DFT results

O at the Σ5 (310)[001] symmetric tilt grain boundary in bcc W, 1.26 solute atoms per nm² by DFT (PBEsol) (remark: the same calculation in r2SCAN missed its lab check) -> segregation energy at the most favorable segregation site, referenced to the lowest-energy bulk W site (negative means segregation is favorable) -2.66 eV
Al(111) (clean surface), ordered monolayer of the thiol C7H8S (R-SH → RS* + ½ H2, R = benzyl), grafting density 4.15 molecules/nm², 2 per simulation cell by optB88-vdW on rev-vdW-DF2 geometries (remark: not checked against measurements; noisy by about 0.05 eV) -> surface work function prior to functionalisation 4.21 eV
gaseous BMe2(NiPr2), name: (diisopropylamino)dimethylborane by ωB97M-V//ωB97X-D3(BJ) (remark: not checked against measurements) -> adiabatic ionisation energy 7.88 eV
gas-phase protolysis Rh(EtCp)(chd) + CH3OH → Rh(CH3O)(chd) + EtCpH, EtCpH: 1-ethylcyclopentadiene, chd: 1,3-cyclohexadiene by PBE0-D3(BJ)//ωB97X-D3(BJ) (remark: the same calculation in ωB97M-V missed its lab check on transition metals' reaction enthalpies) -> ΔH_rxn at 298 K 174.4 kJ/mol
reactant complex of the gas-phase abstraction SiH(N(CH3)2)3 + Br → SiH(N(CH2)(CH3))(N(CH3)2)2 + HBr, S = 1/2 by ωB97X-D3(BJ) -> C–H distance (bond broken in the reaction) 1.10 Å, Mayer bond order for the carbon–hydrogen bond that undergoes cleavage in the reaction 0.95, distance between the Br and H atoms that become bonded in the reaction 3.03 Å, Br-H Mayer bond order (bond formed by the reaction) 0.00
monoclinic HfO2 (P21/c), interstitial Rh, charge +2, spin 1/2, about Ci symmetry, nucleus: Rh with 4 O at 2.00 to 2.01 Å and 2 Hf at 2.57 Å, part of the defect and with the most spin by r2SCAN on HSE06 geometries -> Voronoi spin population of the atom 0.788 electrons
the gas-phase protolysis Sc(Me-amd)3 + CH3OH → Sc(Me-amd)2(CH3O) + HMe-amd, HMe-amd: N,N'-dimethylacetamidine, Me-amd: N,N'-dimethylacetamidinate by ωB97X-D3(BJ) -> Sc–N bond distance (reacting bond, first reactant) 2.18 Å, Mayer's bond order for the reacting scandium-nitrogen bond in the first-listed reactant 0.99, Sc Hirshfeld charge (first reactant) 0.50 e, d(H–O) of the reacting bond in the second reactant 0.96 Å, Mayer bond order of the second reactant's reacting hydrogen–oxygen bond 0.98
InAl3P4 (P-43m, cubic), boron interstitial, chemically ordered alloy by DD-RSH-CAM -> nearest-neighbor B-P distance (charge state +3) 2.08 Å, nearest-neighbor B-P distance (charge state 0) 1.89 Å, nearest-neighbor B-P distance (charge state -1) 1.95 Å
In-Ga-O in the amorphous phase (In:Ga at. ratio 3:1), O atom (bonded to 3 In; to 4 In without the defect; 3.06 Å from the defect) at an O vacancy with one H 3.7 Å away (charge -1; as H on metal; the missing O was bonded to 2 In and 1 Ga; the metals nearest to the vacant site are In at 2.0 Å, In at 2.0 Å, In at 3.4 Å, In at 3.4 Å and In at 3.5 Å) by LAK on r2SCAN geometries (remark: such values missed their lab check; a learned potential made the glass; metals trap two of the electrons, and in HSE06 such forms are almost never as stable as charge +1) -> oxygen-17 quadrupolar coupling C_Q 4.09 MHz
Al7BN8 (Cm, monoclinic), erbium atom occupying an aluminum lattice site, ordered-alloy cell, site 4b, N coordination number 4, mean interatomic distance to these N atoms 1.90 Å by r2SCAN with HSE06 band edges (remark: the carriers may be the host's own; the host's gap may be too narrow; 4f levels left out) -> (0/2+) CTL above the VBM 1.08 eV, (0/2+) CTL below the CBM 4.00 eV
otherwise H-covered Ge(001)-2×1, reaction GeCl4(g) → GeCl3* + Cl* (dissociative adsorption) at the two atoms of one dimer (bare Ge and bare Ge), 2.56 nm² cell by RPBE//r2SCAN+rVV10 (remark: r2SCAN+rVV10 missed its lab check on barriers) -> forward reaction barrier from the adsorbed state 0.17 eV, ΔE‡ measured from the infinitely separated reactants 0.46 eV, energy barrier of the reverse step 1.80 eV, overall barrier height, largest energy difference between any state and a later, higher one 0.46 eV
low quartz (silicon(IV) oxide), potassium interstitial paired with a tin atom occupying a silicon lattice site, ground-state structure at each charge state q by hybrid DFT (HSE06) (remark: depends on the cell's size; not checked against measurements) -> ΔE_form at ε_vol = -1.5% (hydrostatic), q = +1, E_F at VBM 124 meV, ΔE_form at ε_vol = +1.5% (hydrostatic), q = +1, E_F at VBM -109 meV, E_form(ε_biax = -2%) − E_form(ε_biax = 0), (001) plane, q = +1, E_F = E_V 331 meV, E_form(ε_biax = +2%) − E_form(ε_biax = 0), (001) plane, q = +1, E_F = E_V -264 meV, strain-induced shift in formation energy for the lowest-energy defect orientation, uniaxial stress along [100], -1% strain, q = +1, E_F = E_VBM 29 meV, strain-induced shift in formation energy for the lowest-energy defect orientation, uniaxial stress along [100], +1% strain, q = +1, E_F = E_VBM -87 meV
surface reaction CH3CH2CH2CH3(a) → CH3CH2CH2CH2(a) + H(a) on the Si termination of TiSi(210) (unit cell axes b < c < a) by harmonic transition-state theory on RPBE//rev-vdW-DF2 -> base-10 logarithm of the per-site reverse rate constant in s⁻¹ at 300 °C and unit coverages 8.0, log10 of the reactive sticking coefficient at 300 °C -16.9
OsAl (Pm-3m, cubic), vacancy-assisted calcium migration, substitutional on the Al site, paired with an Al vacancy, chemical potentials limited by the elemental phases or spontaneous vacancy formation, competing compounds neglected by RPBE on r2SCAN geometries (remark: the same calculation in r2SCAN missed its lab check; an upper bound; diffusion in real samples may be far faster) -> activation energy of diffusion with equilibrium vacancies, Os-rich 5.41 eV, activation energy of diffusion with equilibrium vacancies, Al-rich 6.13 eV
In2O3 with an amorphous structure, O atom (bonded to 4 In; 3.93 Å from the defect) at interstitial H (charge +1; as a hydroxyl; nearest metals In at 2.5 Å, In at 2.6 Å, In at 2.7 Å, In at 2.8 Å and In at 2.9 Å) by HSE06 on r2SCAN geometries (remark: such values missed their lab check; a learned potential made the glass) -> oxygen-17 quadrupolar coupling C_Q -3.03 MHz
vapor-phase ligand metathesis of WO2Cl2 with SiH2Cl2 giving WH(O)2Cl and SiHCl3 by transition-state theory with Eckart tunneling on PW6B95-D3(BJ)//ωB97X-D3(BJ) (remark: not checked against measurements) -> log10(k_∞/cm³ molecule⁻¹ s⁻¹) at 100 °C -29.0, log10(k_∞/cm³ molecule⁻¹ s⁻¹) at 200 °C -26.1, log10(k_∞/cm³ molecule⁻¹ s⁻¹) at 300 °C -24.2, log10(k_∞/cm³ molecule⁻¹ s⁻¹) at 400 °C -22.8
NiSi (nickel monosilicide) (Pnma, orthorhombic), vacancy-assisted iridium migration, Ir_Si + V_Si start, lowest-energy pair with Ir on the Ni site, axes b < a < c, rich limits from the elemental phases or spontaneous vacancy formation, competing phases ignored by DFT (r2SCAN) (remark: this method missed its lab check; diffusion in real samples may be far faster) -> activation energy of diffusion with equilibrium vacancies, Ni-rich 1.28 eV, activation energy of diffusion with equilibrium vacancies, Si-rich 2.23 eV
the reaction Ru(dmpd)2* + H* → Ru(dmpd)* + Hdmpd* on Ru(10-11), Hdmpd: 2,4-dimethyl-1,3-pentadiene, dmpd: 2,4-dimethylpentadienyl by harmonic transition-state theory on rev-vdW-DF2 (remark: this method missed its lab check on barriers; the path may rise further; a lower path, on which other bonds change too, may exist; only an estimate, as no saddle converged) -> log10 of the forward rate coefficient in s⁻¹ per surface site at 200 °C, for unit coverages of the reactants 9.3, log10 of the forward rate coefficient in s⁻¹ per surface site at 300 °C, for unit coverages of the reactants 9.9, log10 of the forward rate coefficient in s⁻¹ per surface site at 400 °C, for unit coverages of the reactants 10.3, base-10 logarithm of the per-site reverse rate constant in s⁻¹ at 300 °C and unit coverages -18.4
Si3H8(ads) → SiH3SiH2(ads) + SiH3(ads) on NbSi2(10-12) (Si termination, I precoverage 5.2 nm⁻²), A = 1.53 nm² by rev-vdW-DF2 (remark: this method missed its lab check on clean surfaces' barriers; the layer rearranges into a higher form than its reference, and a lower one may exist; an adsorbed state may be short-lived; DFT didn't follow the whole path) -> reverse barrier referenced to the products adsorbed separately 1.91 eV
single Ir-for-Ta substitution 4.0 Å under the terminating Al plane of Al3Ta(110) by r2SCAN+rVV10 on rescaled rev-vdW-DF2 geometries (remark: the same calculation in rev-vdW-DF2 missed its lab check on pure metals) -> Ir_Ta defect formation energy with chemical potentials from solid Ir and solid Ta -0.04 eV
CoSi2 (Fm-3m), cleavage through a sheet of Ta on Co sites in the (111) plane, fluorite-type structure, 2.05 Ta per nm² or 1 per 4 primitive cells of the plane, neutral cell, cut between atomic planes 1.53 Å apart, with Si outermost on both sides by r2SCAN+rVV10 on r2SCAN geometries (remark: not checked against measurements) -> E_seg per Ta atom (bulk → relaxed cleavage surface, negative values weaken cohesion) -1.17 eV, relaxed (W_sep − W_sep,pure)/W_sep,pure -10.0 %, Griffith work of fracture after relaxation (both fracture surfaces together) 3.46 J/m²
Ga3AlP4 (P-43m, cubic), gold atom occupying an aluminum lattice site, chemically ordered alloy by DD-RSH-CAM (remark: spin-orbit coupling matters here, and is left out; less sure for a partly filled d or f shell) -> (0/+) CTL above the VBM 0.31 eV, (0/+) CTL below the CBM 2.07 eV, (-/0) CTL above the VBM 0.86 eV, (-/0) CTL below the CBM 1.52 eV, (2-/-) CTL above the VBM 1.22 eV, (2-/-) CTL below the CBM 1.16 eV
the reaction CH3Br* → CH3* + Br* on Hf/N-terminated HfN(100) by rev-vdW-DF2 (remark: this method missed its lab check; no saddle, as the path falls straight to the products; a reactant or product has no intact minimum) -> E_max(proposed path) − E(gas-phase reactant) -0.71 eV
MgO (Fm-3m), Ti on Mg's site next to a vacancy of Mg, charge -1, spin 1/2, about Cs symmetry, nucleus: Mg with 6 O at 2.09 to 2.12 Å, 3.04 Å from the atom with the most spin, mean of 2 alike by DD-PBE0 on HSE06 geometries (remark: the isotropic part lacks core polarization) -> ²⁵Mg isotropic hyperfine coupling constant -0.28 MHz, b(²⁵Mg) = (A∥ − a)/2 -0.16 MHz